DFT results

When trigonal CaZn7O8 (calcium zinc oxide) (space group P3m1, no. 156) is calculated with a learned potential, on slabs that it relaxed and DFT didn't, the ⟨γ⟩_Wulff (MLIP-relaxed slabs, not DFT-relaxed) is 1.22 J m-2, the area fraction of the dominant facet family in the Wulff shape (MLIP-relaxed slabs, no DFT relaxation) is 31 %, the equilibrium morphology flatness from MLFF-optimised slabs without DFT re-optimisation is 1, the equilibrium morphology elongation (slabs optimised with an ML potential, not with DFT) is 1.551 and the Wulff particle sphericity Ψ (surface slabs relaxed by a machine-learning force field, not DFT) is 0.93.
We ran a learned potential, on slabs that it relaxed and DFT didn't on monoclinic lithium ruthenate (Li2RuO3) (space group C2/m, no. 12) (face: (1 3 1)) and found that its ⟨γ⟩_Wulff (MLIP-relaxed slabs, not DFT-relaxed) is 1.24 J m-2, its area fraction of the dominant facet family in the Wulff shape (MLIP-relaxed slabs, no DFT relaxation) is 40.4 %, its equilibrium morphology flatness from MLFF-optimised slabs without DFT re-optimisation is 1.16, its equilibrium morphology elongation (slabs optimised with an ML potential, not with DFT) is 1.07, its Wulff particle sphericity Ψ (surface slabs relaxed by a machine-learning force field, not DFT) is 0.89 and its A({131})/A_total in the Wulff construction (slabs relaxed by MLIP only, not DFT) is 40 %.
We ran a learned potential, on slabs that it relaxed and DFT didn't on orthorhombic trinickel bis(arsenate) and found that its ⟨γ⟩_Wulff (MLIP-relaxed slabs, not DFT-relaxed) is 1.31 J m-2, its area fraction of the dominant facet family in the Wulff shape (MLIP-relaxed slabs, no DFT relaxation) is 31 %, its equilibrium morphology flatness from MLFF-optimised slabs without DFT re-optimisation is 1.05, its equilibrium morphology elongation (slabs optimised with an ML potential, not with DFT) is 1.016 and its Wulff particle sphericity Ψ (surface slabs relaxed by a machine-learning force field, not DFT) is 0.96.
When monoclinic MgNi4O5(O2)2 (space group P2/c, no. 13) is calculated with a learned potential, on slabs that it relaxed and DFT didn't, the ⟨γ⟩_Wulff (MLIP-relaxed slabs, not DFT-relaxed) is 0.51 J m-2, the area fraction of the dominant facet family in the Wulff shape (MLIP-relaxed slabs, no DFT relaxation) is 40 %, the equilibrium morphology flatness from MLFF-optimised slabs without DFT re-optimisation is 2.328, the equilibrium morphology elongation (slabs optimised with an ML potential, not with DFT) is 1.27 and the Wulff particle sphericity Ψ (surface slabs relaxed by a machine-learning force field, not DFT) is 0.80.
We ran a learned potential, on slabs that it relaxed and DFT didn't on tetragonal dinickel boride (Ni2B) (space group I4/mcm, no. 140) and found that its ⟨γ⟩_Wulff (MLIP-relaxed slabs, not DFT-relaxed) is 2.75 J m-2, its area fraction of the dominant facet family in the Wulff shape (MLIP-relaxed slabs, no DFT relaxation) is 52.8 %, its equilibrium morphology flatness from MLFF-optimised slabs without DFT re-optimisation is 1.01, its equilibrium morphology elongation (slabs optimised with an ML potential, not with DFT) is 1 and its Wulff particle sphericity Ψ (surface slabs relaxed by a machine-learning force field, not DFT) is 0.97.
We ran a learned potential, on slabs that it relaxed and DFT didn't on monoclinic PdRh2Te6 (palladium rhodium telluride) (space group C2/m, no. 12) and found that its ⟨γ⟩_Wulff (MLIP-relaxed slabs, not DFT-relaxed) is 0.70 J m-2, its area fraction of the dominant facet family in the Wulff shape (MLIP-relaxed slabs, no DFT relaxation) is 40 %, its equilibrium morphology flatness from MLFF-optimised slabs without DFT re-optimisation is 2.064, its equilibrium morphology elongation (slabs optimised with an ML potential, not with DFT) is 1.02 and its Wulff particle sphericity Ψ (surface slabs relaxed by a machine-learning force field, not DFT) is 0.85.
When hashemite (barium chromate(VI)) is calculated with a learned potential, on slabs that it relaxed and DFT didn't, the ⟨γ⟩_Wulff (MLIP-relaxed slabs, not DFT-relaxed) is 0.49 J m-2, the area fraction of the dominant facet family in the Wulff shape (MLIP-relaxed slabs, no DFT relaxation) is 31 %, the equilibrium morphology flatness from MLFF-optimised slabs without DFT re-optimisation is 1.05, the equilibrium morphology elongation (slabs optimised with an ML potential, not with DFT) is 1.04 and the Wulff particle sphericity Ψ (surface slabs relaxed by a machine-learning force field, not DFT) is 0.914.
When hexagonal Zr3InC2 (zirconium indium carbide) (space group P6_3/mmc, no. 194) (face: (0 0 1)) is calculated with a learned potential, on slabs that it relaxed and DFT didn't, the ⟨γ⟩_Wulff (MLIP-relaxed slabs, not DFT-relaxed) is 2.25 J m-2, the area fraction of the dominant facet family in the Wulff shape (MLIP-relaxed slabs, no DFT relaxation) is 35 %, the equilibrium morphology flatness from MLFF-optimised slabs without DFT re-optimisation is 1.03, the equilibrium morphology elongation (slabs optimised with an ML potential, not with DFT) is 1, the Wulff particle sphericity Ψ (surface slabs relaxed by a machine-learning force field, not DFT) is 0.92 and the A({001})/A_total in the Wulff construction (slabs relaxed by MLIP only, not DFT) is 24.9 %.